Computed values

DFT (r2SCAN) gives Ga₂Te₂S in Imm2, #44 a r2SCAN gap without the coupling of 1.75 eV.

DFT (r2SCAN) predicts that Ba3O2S in P-3m1 has a r2SCAN gap without the coupling of 2.31 eV.